Relaxed structures from a DFT study of an Al vacancy near the interface of Al2O3 on Al0.25Ga0.75N(0001)

They can include metastable forms and reference structures, such as a clean host or a free molecule. Learned potentials proposed many of the starting structures, and made any amorphous part.

A periodic cell (Al141Ga112H8N150O158, charge -1, net moment 2 μB), relaxed in HSE06:
569
Lattice="11.037 11.47 0 -11.92 11.47 0 -0.3357 -0.4538 23.5157" pbc="T T T"
N 3.046 12.359 0.021
N 5.132 14.652 0.047
N 0.354 21.565 0.046
N 2.533 4.009 0.091
N -0.526 4.793 0.121
N -3.636 5.494 0.073
N 0.801 10.093 0.067
N 2.085 15.473 0.124
N -0.969 16.268 0.127
N -4.077 16.972 0.067
N 0.348 1.679 0.176
N 4.711 6.297 0.205
N -4.555 8.589 0.184
N 6.919 8.599 0.19
N -7.524 9.328 0.233
N -0.088 13.156 0.208
N -3.201 13.87 0.155
N 8.28 13.869 0.159
N 4.268 17.763 0.21
N 1.735 7.084 0.285
N -1.437 7.843 0.328
N 3.945 9.333 0.258
N -2.362 10.922 0.328
N 9.113 10.925 0.332
N -5.369 11.611 0.256
N 6.09 11.637 0.326
N 1.293 18.559 0.292
N -1.879 19.32 0.329
Ga -8.9 10.64 0.704
Al -6.708 12.935 0.726
Al 4.728 12.932 0.734
Ga -9.724 13.645 0.654
Ga 1.736 13.653 0.731
Ga -4.581 15.191 0.699
Ga 6.905 15.191 0.693
Ga -1 3.003 0.756
Ga 1.228 5.252 0.806
Ga -1.906 6 0.813
Ga -4.939 6.767 0.786
Ga 2.563 10.626 0.765
Ga -0.527 11.342 0.814
Ga -1.453 14.477 0.761
Ga -7.597 15.93 0.759
Ga 3.875 15.939 0.773
Ga 0.779 16.731 0.815
Ga -2.353 17.474 0.815
Ga -5.382 18.236 0.783
Ga -0.961 22.813 0.807
Al 3.487 7.575 0.853
Ga 0.355 8.354 0.857
Ga -2.812 9.097 0.901
Ga 8.665 9.095 0.903
Al -5.811 9.845 0.852
Al 5.662 9.838 0.867
Al -3.653 12.187 0.886
Al 7.839 12.19 0.887
Al 3.047 19.054 0.855
Ga -0.086 19.833 0.859
N -6.543 12.922 2.546
N 1.932 2.366 2.581
N -9.006 10.406 2.621
N -0.986 2.974 2.71
N 4.317 4.496 2.717
N -4.958 6.801 2.741
N 6.52 6.807 2.738
N 3.397 7.564 2.739
N -5.812 9.892 2.739
N 2.551 10.671 2.725
N 4.723 12.867 2.678
N 1.708 13.643 2.705
N -1.407 14.444 2.711
N -4.511 15.227 2.687
N 6.945 15.2 2.692
N 3.868 15.961 2.732
N 2.961 19.025 2.742
N 1.232 5.319 2.76
N -1.87 6.013 2.767
N 0.39 8.313 2.797
N -2.751 9.087 2.817
N 8.717 9.093 2.82
N 5.655 9.895 2.752
N -0.522 11.371 2.755
N 10.933 11.37 2.755
N -3.646 12.138 2.763
N 7.79 12.155 2.766
N 0.795 16.777 2.766
N -2.309 17.492 2.767
N -0.063 19.774 2.801
Al -5.438 11.689 3.315
Al 6.052 11.655 3.343
Al 2.995 12.403 3.34
Ga -3.205 13.944 3.342
Ga -6.296 14.614 3.297
Ga 5.188 14.666 3.324
Ga 2.101 15.449 3.349
Ga 0.317 1.682 3.393
Ga 2.571 4.013 3.368
Ga -0.53 4.748 3.384
Ga -3.651 5.507 3.361
Ga 4.755 6.278 3.352
Al 1.679 7.053 3.378
Ga -1.413 7.807 3.385
Ga -4.526 8.589 3.406
Ga 6.946 8.579 3.409
Ga -7.57 9.364 3.378
Ga 3.864 9.366 3.351
Ga 0.808 10.119 3.401
Ga -2.312 10.891 3.396
Ga 9.147 10.889 3.401
Ga -0.085 13.17 3.356
Ga 8.276 13.95 3.36
Ga -0.978 16.219 3.383
Ga -4.092 16.975 3.361
Ga 4.311 17.753 3.357
Al 1.239 18.521 3.381
Ga -1.862 19.274 3.39
Ga 0.318 21.586 3.441
N -5.404 11.65 5.232
N 6.074 11.65 5.244
N 0.29 1.722 5.329
N -2.706 2.479 5.319
N 2.536 3.982 5.305
N -0.557 4.707 5.345
N -3.672 5.545 5.316
N -6.687 6.313 5.316
N 4.79 6.314 5.312
N 1.66 7.039 5.278
N -1.446 7.838 5.337
N -7.644 9.385 5.312
N 3.836 9.387 5.303
N 0.823 10.128 5.348
N 2.959 12.368 5.258
N -0.133 13.193 5.315
N -3.143 13.947 5.309
N -6.283 14.684 5.27
N 5.197 14.684 5.283
N 2.098 15.447 5.302
N -0.997 16.177 5.344
N -4.114 17.016 5.316
N 1.219 18.506 5.282
N -1.893 19.306 5.341
N -4.494 8.564 5.359
N 6.983 8.563 5.361
N -10.672 10.118 5.365
N -2.306 10.837 5.351
N 9.165 10.839 5.353
N -8.557 12.354 5.469
Ga 2.107 2.172 5.947
Ga -4.071 3.737 5.92
Ga 4.321 4.492 5.888
Ga -1.877 6.027 5.922
Al -4.952 6.811 5.91
Al 6.525 6.802 5.91
Ga -8.052 7.586 5.921
Ga 3.427 7.578 5.915
Ga 0.344 8.329 5.938
Al -2.749 9.088 5.93
Al 8.729 9.085 5.936
Ga -5.853 9.887 5.913
Ga 5.628 9.868 5.915
Al -8.936 10.65 5.946
Al 2.548 10.632 5.926
Ga -3.653 12.151 5.912
Ga 7.839 12.151 5.929
Ga -6.803 12.886 5.855
Ga 4.729 12.9 5.902
Ga 1.648 13.663 5.945
Al -1.427 14.427 5.941
Ga -4.524 15.195 5.905
Ga 3.873 15.978 5.893
Ga -2.325 17.492 5.924
Ga -0.102 19.792 5.949
Ga -0.092 -0.079 5.981
Al -0.983 2.961 5.955
Ga 1.221 5.252 5.953
Ga -0.537 11.39 5.962
Ga 0.775 16.724 5.951
N 4.265 4.497 7.835
N -4.947 6.807 7.801
N 6.529 6.808 7.8
N -2.727 9.098 7.829
N 8.748 9.099 7.834
N 2.565 10.608 7.827
N 3.826 15.964 7.835
N -0.064 -0.051 7.937
N -0.991 2.908 7.866
N -4.046 3.702 7.874
N 1.246 5.233 7.932
N -1.863 6.013 7.866
N -8.047 7.614 7.876
N 3.43 7.623 7.871
N 0.346 8.318 7.888
N -5.896 9.876 7.867
N 5.582 9.877 7.864
N -8.927 10.57 7.864
N -0.499 11.42 7.922
N -3.634 12.175 7.88
N 7.838 12.177 7.889
N -6.746 12.919 7.862
N 4.715 12.916 7.855
N 1.614 13.698 7.925
N -1.423 14.375 7.857
N -4.484 15.173 7.867
N 0.807 16.694 7.93
N -2.306 17.48 7.867
N -0.102 19.778 7.897
N 2.032 2.247 7.959
Ga -6.722 6.297 8.415
Ga 4.754 6.293 8.413
Ga -4.522 8.623 8.435
Ga 6.957 8.616 8.438
Ga -6.296 14.698 8.432
Ga 5.182 14.706 8.44
Al -2.735 2.451 8.463
Al 2.567 3.97 8.485
Ga -0.572 4.72 8.505
Ga -3.64 5.525 8.467
Ga 1.677 7.054 8.507
Ga -1.423 7.795 8.503
Al -7.624 9.372 8.478
Al 3.854 9.378 8.468
Ga 0.807 10.096 8.534
Ga -2.289 10.89 8.493
Ga 9.191 10.886 8.505
Ga -5.424 11.67 8.496
Ga 6.056 11.662 8.502
Ga -8.528 12.39 8.454
Ga 2.951 12.392 8.508
Al -0.115 13.161 8.539
Al -3.177 13.919 8.45
Al 2.128 15.44 8.479
Ga -1.017 16.187 8.502
Ga -4.084 16.988 8.463
Ga 1.236 18.522 8.51
Ga -1.868 19.259 8.508
Al 0.326 1.694 8.553
Ga -10.674 10.088 8.55
N -2.706 2.471 10.347
N -6.709 6.276 10.337
N 4.769 6.28 10.336
N -3.144 13.943 10.338
N 2.653 3.988 10.4
N -3.668 5.537 10.418
N -4.538 8.697 10.373
N 6.936 8.699 10.374
N -7.62 9.408 10.377
N 3.852 9.415 10.366
N -2.263 10.884 10.444
N -6.317 14.745 10.377
N 5.16 14.74 10.378
N 2.209 15.45 10.392
N -4.111 17.007 10.416
N 0.296 1.68 10.507
N -0.605 4.7 10.479
N 1.693 7.03 10.485
N -1.417 7.76 10.453
N -10.635 10.04 10.517
N 0.85 10.045 10.502
N 9.21 10.884 10.454
N -5.455 11.675 10.468
N 6.017 11.676 10.465
N -8.554 12.36 10.465
N 2.925 12.362 10.48
N -0.139 13.153 10.494
N -1.046 16.169 10.476
N 1.251 18.497 10.486
N -1.861 19.228 10.457
Ga -4.076 3.718 10.917
Ga 1.234 5.199 10.893
Ga -4.519 15.185 10.912
Ga 0.79 16.669 10.889
Ga 2.089 2.225 11.048
Al -1.023 2.933 11.044
Al 4.384 4.562 10.987
Ga -4.975 6.868 10.957
Ga 6.503 6.866 10.957
Ga -7.983 7.597 10.973
Ga 3.496 7.597 10.969
Ga -2.731 9.109 10.995
Ga 8.745 9.107 11.001
Al -5.882 9.909 10.987
Al 5.592 9.908 10.986
Ga -6.803 12.982 11.007
Ga 4.68 12.983 11.025
Al -1.466 14.403 11.038
Al 3.94 16.031 10.986
Ga 0.339 8.256 11.143
Al -8.924 10.607 11.102
Al 2.552 10.601 11.108
Ga -3.639 12.161 11.05
Ga 7.837 12.159 11.057
Ga 1.641 13.7 11.062
Ga -0.103 19.724 11.148
Ga -1.94 6.011 11.17
Ga -11.981 11.287 11.188
Ga -0.502 11.286 11.179
Ga -2.385 17.479 11.168
H -3.581 12.199 12.59
H 7.867 12.192 12.598
O 1.147 4.986 12.724
O -4.874 7.346 12.724
O 6.606 7.35 12.723
O -6.139 9.904 12.731
O 5.333 9.909 12.728
O -4.582 14.838 12.749
O 0.712 16.457 12.721
O -7.597 7.477 12.775
O 3.882 7.482 12.773
O -2.405 8.96 12.82
O -7.178 13.489 12.841
O 4.298 13.489 12.847
O 6.893 14.84 12.751
O -7.183 16.231 12.756
O 4.293 16.227 12.753
O -2.846 20.43 12.824
O -1.074 2.976 12.871
O -8.884 10.791 12.906
O 2.593 10.788 12.906
O -1.514 14.446 12.867
O 1.882 2.422 12.986
O -2.473 6.114 13.007
O 0.237 7.874 13.049
O -0.238 10.726 12.988
O 1.438 13.896 12.988
O -2.915 17.583 13.007
O -0.684 22.198 12.996
O -0.204 19.342 13.053
Al -3.316 7.649 13.554
Al -6.227 14.848 13.623
Al 5.251 14.851 13.627
Al -3.756 19.117 13.556
Al -2.721 2.851 13.749
Al 0.521 3.544 13.658
Al -6.151 8.292 13.691
Al 5.328 8.295 13.692
Al -3.164 14.318 13.746
Al 0.071 15.027 13.663
Al 3.997 6.042 13.796
Al 0.834 6.369 13.786
Al -7.309 10.732 13.83
Al 4.167 10.735 13.833
Al 3.556 17.508 13.797
Al 0.395 17.838 13.785
Al -0.899 9.194 13.941
Al -1.339 20.665 13.944
Al -8.587 13.624 13.977
Al 2.886 13.628 13.982
Al -10.334 11.154 14.188
Al 1.142 11.151 14.187
O -0.37 5.372 14.607
O 2.412 6.17 14.646
O -3.223 12.749 14.625
O 8.254 12.749 14.621
O -0.808 16.827 14.599
O 1.971 17.635 14.647
Al -2.147 5.709 14.796
O -4.506 8.56 14.752
O 6.973 8.562 14.752
O -6.372 11.868 14.816
O 5.11 11.869 14.816
O 3.714 14.991 14.848
Al -2.588 17.175 14.794
O -6.369 6.776 14.913
O 5.109 6.782 14.913
O -7.229 9.303 14.864
O 4.249 9.307 14.866
O -7.763 14.985 14.85
O -1.889 7.606 14.99
O -8.815 12.157 14.997
O 2.667 12.154 14.992
O -2.893 15.425 15.048
O -2.325 19.071 14.989
O 0.446 0.801 15.064
O -2.453 3.957 15.05
O 0.753 9.648 15.124
O -1.992 10.195 15.112
O 9.485 10.194 15.116
O 0.006 12.269 15.063
O -5.222 14.378 15.082
O 6.256 14.379 15.083
O 0.311 21.119 15.124
Al -1.746 11.917 15.258
Al 9.733 11.917 15.256
O 0.837 3.353 15.395
Al -4.87 12.552 15.433
Al 6.611 12.552 15.433
O 0.403 14.82 15.396
O -3.955 5.85 15.536
O -4.395 17.32 15.534
Al -3.461 9.538 15.834
Al 8.016 9.54 15.837
Al -4.963 7.239 16.005
Al 6.516 7.239 16.005
Al -3.973 4.137 16.183
Al -4.415 15.606 16.183
Al -0.119 4.742 16.326
Al -0.559 16.209 16.326
Al 2.36 6.344 16.417
O -4.198 11.006 16.4
O 7.278 11.007 16.403
Al -7.403 12.221 16.356
Al 4.08 12.221 16.354
Al 1.919 17.813 16.418
Al 0.553 1.93 16.556
Al -7.446 9.023 16.553
Al 4.032 9.028 16.554
Al 0.114 13.399 16.556
Al -7.56 15.321 16.593
Al 3.916 15.324 16.589
O -8.962 8.095 16.726
O 2.518 8.097 16.727
O -1.167 1.286 16.775
O -1.732 5.693 16.822
Al 0.992 9.107 16.772
O -1.601 12.753 16.778
O -2.17 17.161 16.819
Al 0.55 20.576 16.77
O 0.748 6.134 16.875
Al -1.834 7.472 16.912
O 0.304 17.606 16.868
Al -2.272 18.941 16.907
O -3.491 8.175 16.98
O -5.761 12.797 17.033
O 5.718 12.8 17.033
O -3.93 19.642 16.977
O 3.382 13.73 17.138
O -6.166 7.941 17.219
O 5.315 7.951 17.22
O -8.096 13.73 17.15
O -5.982 15.881 17.236
O 5.493 15.878 17.233
O 3.275 5.11 17.284
O -0.669 8.775 17.301
O -7.521 10.654 17.294
O 3.955 10.659 17.297
O 2.831 16.578 17.286
O -1.111 20.245 17.299
O -0.204 3.412 17.55
O -0.641 14.88 17.551
O -2.984 3.702 17.666
O -3.421 15.171 17.664
Al -4.747 11.748 17.925
Al 6.729 11.751 17.926
Al -1.863 2.385 17.951
O -10.42 12.793 17.994
O 1.072 12.794 17.996
Al -2.303 13.853 17.95
O -9.912 9.801 18.357
O 1.565 9.804 18.36
Al -2.397 5.243 18.559
O -3.424 12.569 18.641
O 8.049 12.573 18.646
Al -2.835 16.713 18.555
Al -8.628 13.715 18.84
Al 2.825 13.704 18.816
O -1.753 7.117 18.863
Al -6.411 7.578 18.942
Al 5.067 7.591 18.942
O -2.191 18.592 18.86
Al -1.195 9.21 18.976
Al -1.646 20.673 18.975
O -5.57 10.695 19.079
O 5.901 10.709 19.088
Al -10.401 11.384 19.091
Al 1.081 11.385 19.101
Al -6.025 16.025 19.062
Al 5.448 16.012 19.055
O 2.109 3.594 19.217
Al 2.931 5.225 19.238
O -2.792 10.017 19.21
O 8.678 10.019 19.213
Al -7.391 10.563 19.206
Al 4.082 10.571 19.214
O -0.632 10.924 19.186
O 1.664 15.061 19.216
Al 2.485 16.689 19.245
O -1.078 22.388 19.182
Al 0.277 3.365 19.332
O 4.65 5.929 19.289
O -7.738 8.724 19.254
O 3.739 8.736 19.259
Al -0.167 14.839 19.337
O 4.207 17.385 19.296
O 1.685 6.566 19.355
O 1.243 18.032 19.356
O -0.924 2.062 19.479
O -0.836 4.845 19.49
Al 1.942 8.368 19.528
O -8.517 11.991 19.459
O 2.954 11.995 19.47
O -1.364 13.535 19.481
O -7.129 14.677 19.535
O 4.344 14.662 19.534
O -1.272 16.319 19.485
Al 1.502 19.835 19.521
O -3.951 5.113 19.577
Al -2.074 11.862 19.567
Al 9.404 11.861 19.564
O -4.381 16.596 19.571
Al -0.185 6.572 19.691
Al -4.365 9.594 19.719
Al 7.105 9.61 19.731
Al -0.627 18.043 19.693
O -4.985 8.007 19.804
O 6.488 8.021 19.811
O 0.119 8.427 19.955
O -0.324 19.898 19.954
O -10.334 11.12 21.003
O 1.142 11.123 21.02
O 0.541 3.534 21.21
O 3.049 5.05 21.163
O -7.497 10.521 21.169
O 3.978 10.531 21.192
O -5.197 13.494 21.197
O 6.268 13.475 21.229
O 0.101 15.006 21.22
O 2.603 16.507 21.175
O -9.431 8.586 21.338
O 2.045 8.589 21.346
O -2.636 11.996 21.29
O 8.841 11.997 21.29
O -8.528 13.672 21.396
O 2.957 13.672 21.431
Al -6.687 14.337 21.439
Al 4.778 14.326 21.426
O 5.346 16.148 21.426
O -6.125 16.173 21.405
O -2.547 3.764 21.48
Al -3.892 5.041 21.52
O -0.669 6.284 21.455
O -4.238 9.663 21.488
O 7.227 9.68 21.5
Al -8.733 11.844 21.524
O -2.983 15.242 21.48
Al -4.329 16.52 21.52
O -1.114 17.756 21.456
O -3.462 6.836 21.605
O -6.656 7.549 21.589
O 4.816 7.565 21.599
O -1.457 9.194 21.623
Al 0.471 9.519 21.633
Al 2.736 11.845 21.554
O -3.907 18.32 21.606
O -1.909 20.666 21.615
Al 0.029 20.987 21.617
Al 2.24 3.564 21.727
Al -0.89 4.463 21.721
Al -1.331 15.937 21.731
Al -4.854 7.985 21.757
Al 6.618 7.995 21.761
Al -3.594 13.512 21.779
Al 7.884 13.508 21.779
Al 1.794 15.027 21.756
Al 4.466 5.818 21.857
Al -7.806 8.916 21.888
Al 3.664 8.925 21.908
Al 4.023 17.28 21.861
Al -1.854 7.457 22.018
Al -2.735 10.393 22.028
Al 8.741 10.394 22.029
Al -2.297 18.931 22.019
H -0.028 1.191 22.674
H -0.432 12.68 22.705
H 1.372 6.655 22.782
H -5.655 11.104 22.752
H 5.784 11.163 22.817
H 0.928 18.13 22.789
N -8.755 11.908 23.503
N -6.679 14.217 23.501
